Computed values

Within RPBE, In replacing Si (In_Si) in SiGe [P3m1] (1 in 18) (remark: doubtful: it includes the strain energy of another functional's geometry) is found to have a substitution energy of 0.77 eV.

Si replacing N (Si_N) in GaAlNAs [Pmm2] (1 in 8) was studied in r²SCAN, where its substitution energy equals 1.60 eV.